DFT results

[r2SCAN meta-GGA] GeO₈Zr₃ (P4̄3m): electron effective mass = 2.33 electron masses
[HISS] CuPSe (Pnma): density of states within about 0.4 eV of the Fermi level = 0.063 states/eV per atom